Calculated properties

| compound | space group | case | functional | remark | calculated bandgap [eV] | lab value |
|---|---|---|---|---|---|---|
| Ti3Sn2S5Se5 | P3m1, no. 156 | 4 GPa | HSE12 | doubtful | 0.4 | - |
| Cd2Sc3InO8 | R-3m, no. 166 | biaxially strained by -3.6% in the (0001) plane | revM11 | - | 9.7 | - |
| Sn4ZrS4Se6 | P3m1, no. 156 | - | DFT (LDA) | - | 0.5 | - |
| Sc2SeP | P63/mmc, no. 194 | - | DFT (PBEsol) | - | 0.0 | - |
| BN | Fmm2, no. 42 | biaxially strained by +2% in the (010) plane | DD-PBE0 | - | 5.1 | unstrained BN (hexagonal (h-BN), P63/mmc): band gap = 5.8 eV (reflection) |
| Mg5PdIn | P4/mmm, no. 123 | - | SG4 | - | 0.0 | - |
| FePt | P4/nmm, no. 129 | - | AM05 | - | 0.0 | FePt (P4/mmm): band gap = 0 eV (metallic, no gap) |
| HfSe2 | R-3m | at 1 GPa | rev-vdW-DF2 | doubtful: two programs disagree under rev-vdW-DF2 | 0.1 | HfSe2 (P-3m1): band gap = 1.13 eV (n-type) |
| Ca2YCu3 | P4/mmm, no. 123 | in the Ca2YZn3 lattice | HISS | - | 0.0 | - |
| InAl4SbAs4 | Imm2 | +1.5% biaxial strain in the (001) plane, other dimensions held | sX-LDA | - | 1.1 | - |
| Zn2Si2SbAs3 | C2 | - | DFT (LDA) | - | 0.6 | - |
| Si7C | P-4m2 | +1% biaxial strain in the (001) plane | hybrid DFT (HSE06) | doubtful | 0.4 | - |
| KLiNb2O6 | R3, no. 146 | - | HISS | - | 4.8 | - |
| Zn4PbGeO8 | F-43m | - | r2SCAN+rVV10 | - | 0.7 | - |
| TiVSi | P4/nmm | -1% uniaxial strain along [100] | HSEsol | - | 0.0 | - |
| Ca4PCl5 | C2/m | -2% uniaxial strain along [100] | WC | - | 1.9 | - |
| Zn5Se4Te | I-4m2, no. 119 | +2% equibiaxial strain in (100), other strain components zero | HSEsol | - | 1.8 | - |
| Mg4CdZnO6 | P-3m1, no. 164 | [0001] axis strained uniaxially by -0.8% | HLE16 | - | 3.2 | - |
| MgBePb2As4 | I-4 | - | hybrid DFT (HSE06) | - | 0.4 | - |
| Mg4RhPd2Au | R-3m, no. 166 | [0001] axis strained uniaxially by -1% | HISS+SOC | - | 0.0 | - |
| Ga5AlP2As4 | R3, no. 146 | [1-100] axis strained uniaxially by +2.4% | hybrid DFT (HSE06) | - | 1.4 | - |
| SrMg2H6 | P-31m | - | hybrid DFT (HSE06) | - | 4.0 | - |
| LiCdSeI | R3m, no. 160 | - | DFT (r2SCAN) | - | 1.8 | - |
| MgZn4S2Se3 | R3m, no. 160 | - | hybrid DFT (HSE06) | - | 2.6 | - |